Task: estimate the PBEsol result for a neutral In-on-Ga antisite (site 2 of 2) in As2 Ga3 In1 Sb2 (space group #35) (32-atom supercell).
Answer: computed HOMO-LUMO gap 0.000 eV

Task: estimate the BEEF-vdW result for Ir1 K2 O4 (space group #12).
Answer: N(E) within ~0.2 eV of E<sub>F</sub> 0.548 states/eV per atom, spin polarization near E<sub>F</sub> 97.53 % and largest atomic spin magnetic moment 0.485 μB

Task: estimate the PBEsol result for the (10-10) Cd1 Mg1 S3 Zn1 surface (space group #186) (6.9 Å thick film).
Answer: specific surface energy 0.73 J/m2

Task: estimate the PET-OMat-S (machine-learned potential) result for In substituting for Ga in SrAu2ZnGa (space group I-4m2) (1 in 5).
Answer: ΔE<sub>sub</sub> 0.10 eV

Q: What does HSE06 give for Cl6 Mg1 Mn2 (space group #12) (remark: not the ground state; doubtful: it includes the strain energy of another functional's geometry)?
A: The enthalpy of formation is -1.74 eV atom⁻¹.

Q: What does r²SCAN+SOC give for the (010) Ru6 Si5 Ti1 surface (space group #65) (6.2 Å thick film) (remark: doubtful: it includes the strain energy of another functional's geometry)?
A: The specific surface energy is 1.82 J/m2.

Q: What does HSE06 give for the (110) Ba2 Sn1 Zn1 surface (space group #225) (11.6 Å thick film)?
A: The valence band maximum below the vacuum level is 2.48 eV.

Q: What does BEEF-vdW give for the (11-20) Cd1 Hg1 S1 Se1 surface (space group #156) (10.6 Å thick film)?
A: The E<sub>vac</sub> − E<sub>CBM</sub> is 4.80 eV.

Q: What does SevenNet-0 (machine-learned potential) give for Ge1 Hf2 Mn3 (space group #194)?
A: The enthalpy of formation is -0.42 eV atom⁻¹.

Q: What does r2SCAN give for the (010) Ag1 In1 Te3 Zn1 surface (space group #8) (6.7 Å thick film)?
A: The valence band maximum below the vacuum level is 5.30 eV.

Q: What does LDA give for Al1 Hf3 N1 (space group #63)?
A: The enthalpy of formation is -1.23 eV atom⁻¹.

Q: What does BEEF-vdW give for a neutral vacancy on the Zr sublattice (site 2 of 2) in N4 Ti1 Zr3 (space group #2) (32-atom supercell)?
A: The N(E) within ~0.4 eV of E<sub>F</sub> is 0.324 states/eV per atom.